β-silicon carbide, phosphorus–aluminum complex (P(Si)–Al(Si)), 3C host, defect with charge 0 and Cs point-group symmetry
functional: HSE06 at r2SCAN's lattice
⟨d(P–C)⟩ over 4 C neighbors of the defect P: 1.815 Å